NbAlN2(11-20) (P-3m1) (5.8 Å thin film) was studied in DFT (LDA), where its work function equals 3.92 eV. Within DFT (LDA), W2Si3Ge(010) (Amm2) (4.6 Å thin film) is found to have a work function of 4.79 eV. Within DFT (PBE), WMo2Ni2(100) (C2/m) (7.9 Å thin film) is found to have a work function of 4.31 eV. Within DFT (r2SCAN), Mn3Ir(0001) (P63/mmc) (5.9 Å thin film) (remark: doubtful) is found to have a work function of 5.05 eV. Within DFT (r2SCAN), CoNiGe2(010) (Pmn21) (21.3 Å thin film) is found to have a work function of 4.76 eV. HfNi3(0001) (P63/mmc) (6.4 Å thin film) was studied in DFT (r2SCAN), where its work function equals 4.82 eV. MoN(10-10) (P63/mmc) (7.4 Å thin film) was studied in DFT (r2SCAN), where its work function equals 4.75 eV. Measurements on MoN (phase not stated) find a work function of 5.33 eV (capacitor top electrode material). ScNbGa2Sb2(010) (Amm2) (5.9 Å thin film) was studied in DFT (PBEsol), where its work function equals 4.15 eV.